Task: estimate the LDA result for CdAl2Te4 (P-42m) (remark: without LO-TO splitting).
Answer: highest optical phonon frequency at Γ 349 cm⁻¹

Q: What does LDA give for KYHfTiO6 (#216)?
A: The conduction-band effective mass is 0.49 m0.